When GaV₂C in R3m is calculated with LDA, the near-Fermi-level density of states (DOS, window half-width ≈ 0.4 eV) is 0.543 states/eV per atom.
When Mg₆GeO₈ in Fm3̄m is calculated with rigid-ion Morse (force field), the average volume per atom is 10 Å^3/atom.
We ran r²SCAN on the (110) surface of RhPd5 in P4/mmm (7.7 Å film) and found that its electron work function is 5.1 eV.
We ran PBEsol on Ni₂YbGe₂ (100) in I4/mmm (6.0 Å thick) and found that its surface energy per unit area is 1.6 J m-2.